Calculated properties

At the the learned potential PET-MAD (on structures that it relaxed and DFT didn't) level, BaB₄O₇ (space group P2₁2₁2) (ion: Li, by: interstitial) shows a Li interstitial migration barrier (MLIP) of 0.63 eV and an Em (Li_i, 3D, MLIP) of 1.08 eV.